With r2SCANh, we obtain for α-SnSe (Pnma) (+4.5% shear strain between [010] and [100]) a computed minimum direct band gap of 1.566 eV. Measurements on unstrained SnSe (Pnma) find a smallest direct gap of 1.3 eV (bulk).
Calculations on Rb2K3AuO2Te (Pmm2) (on the lattice of Rb2K3AgO2Te) with HSE06 yield a computed minimum direct band gap of 2.543 eV.
With B1WC, we obtain for InGa3P3As (Amm2) (under uniaxial strain of -1% in the [001] direction) a computed minimum direct band gap of 1.799 eV.
With r2SCAN, we obtain for cubic zinc selenide (+4.5% [110] uniaxial strain, lateral dimensions fixed) a computed minimum direct band gap of 1.573 eV. Experimentally, unstrained ZnSe (F-43m) has a band gap of 2.6 eV (0 K).
Calculations on ZrTi2S2Se4 (P3m1) (on the lattice of ZrSn2S2Se4) with optB86b-vdW (remark: doubtful: the gap is so narrow that the bands may be crossed or inverted) yield a computed minimum direct band gap of 0.096 eV.
Calculations on Cd4SrO5 (I4/m) with evGW0@r2SCAN yield a computed minimum direct band gap of 1.880 eV.
With r2SCAN+D3(BJ), we obtain for RbSnInBr4Cl2 (C2) a computed minimum direct band gap of 2.774 eV.
With BEEF-vdW, we obtain for Rb4ZnP2 (R-3m) a computed minimum direct band gap of 0.799 eV.
With r2SCAN+D3(BJ), we obtain for Ga2B4As3Sb3 (P3m1) ((0001)-plane biaxial strain: +1%) a computed minimum direct band gap of 0.310 eV.
Calculations on InGaAl2N4 (R-3m) with AK13 yield a computed minimum direct band gap of 3.157 eV.
With PBEsol+D3(BJ), we obtain for BaRaCaSeO6 (F-43m) a computed minimum direct band gap of 2.450 eV.
Calculations on 4H-germanium (P6_3/mmc) with r2SCAN0 yield a computed minimum direct band gap of 1.375 eV.
Calculations on ScTlSnBr6 (P312) (-0.75% uniaxial strain along [1-100]) with HSE06 yield a computed minimum direct band gap of 3.644 eV.
With HSE06, we obtain for LiTiPdIn (F-43m) a computed minimum direct band gap of 1.381 eV.
With HSE06, we obtain for CaO (P63mc) a computed minimum direct band gap of 4.607 eV. Measurements on CaO (NaCl type, Fm-3m) find a smallest direct gap of 6.88 eV (single crystal, 2 K, direct gap at X point).
With r2SCAN, we obtain for ScAl2N3 (Imm2) a computed minimum direct band gap of 3.005 eV.
With HSE06, we obtain for LuSc2InN4 (I4/mmm) a computed minimum direct band gap of 1.714 eV.
With TASK, we obtain for CaBeSi2As4 (I-4) a computed minimum direct band gap of 1.765 eV.
With rVV10, we obtain for Hg2Br3I (Cm) (at 1 GPa) a computed minimum direct band gap of 1.139 eV.
Calculations on KGeSb (P3m1) with SCAN yield a computed minimum direct band gap of 0.294 eV.
Calculations on Ba2ScBiO6 (R-3) with optPBE-vdW yield a computed minimum direct band gap of 1.566 eV.
Calculations on Sc2InGaN4 (P4mm) with evGW0@r2SCAN yield a computed minimum direct band gap of 1.792 eV.
Calculations on PbZrO3 (R-3c) with HSE06 (remark: doubtful: two programs disagree under PBEsol) yield a computed minimum direct band gap of 3.797 eV.
With r2SCAN, we obtain for BeZnSe2 (P-4m2) (under uniaxial strain of -2% in the [001] direction) a computed minimum direct band gap of 3.083 eV.